crystal  symmetry  system  method  remark  net spin magnetization integrated over the cell [μ_B]  largest local magnetic moment (spin contribution) [μ_B]
monoclinic Nb2O5  C2/m  Pt-for-Nb substitution, sublattice concentration 1/8  PBEsol  -  1  0.334
tetragonal Zn4SSe3  P-4m2  As-for-Se substitution (site 2 of 2), sublattice concentration 1/12  r²SCAN  doubtful  0.333  0.100
tetragonal Sr2CoGe2O7  P-42_1m  Sb-for-Co substitution, sublattice concentration 1/4  r²SCAN  -  10  2.556
ScBr3  -  Te-for-Br substitution in a sheet, sublattice concentration 1/24  r2SCAN+rVV10  -  1  0.594